Simulation summary

When trigonal holmium trihydride is calculated with r2SCAN, the permittivity at 633 nm (ε1) is 8.9 and the permittivity at 633 nm (ε2) is 0.34.
We ran r2SCAN on PuGa2 in P6/mmm and found that its permittivity at 633 nm (ε1) is 3.9 and its permittivity at 633 nm (ε2) is 20.
When Ni8RhS8 in Fm-3m is calculated with r2SCAN, the permittivity at 633 nm (ε1) is -0.93 and the permittivity at 633 nm (ε2) is 21.
When Mg3IrAg2In3 in P-62m is calculated with r2SCAN, the permittivity at 633 nm (ε1) is -17 and the permittivity at 633 nm (ε2) is 24.
We ran r2SCAN on tetragonal La2RuRh3As4 in P-4m2, tetragonal and found that its permittivity at 633 nm (ε1) is 3.2 and its permittivity at 633 nm (ε2) is 19.
We ran r2SCAN on cubic MnRuIrSi in F-43m, cubic and found that its permittivity at 633 nm (ε1) is 9.1 and its permittivity at 633 nm (ε2) is 25.
When orthorhombic TiTaB in Cmcm, orthorhombic is calculated with r2SCAN, the permittivity at 633 nm (ε1) is 7.1 and the permittivity at 633 nm (ε2) is 18.
We ran r2SCAN on orthorhombic ScTi2N3 in Immm, orthorhombic and found that its permittivity at 633 nm (ε1) is -3.8 and its permittivity at 633 nm (ε2) is 1.7.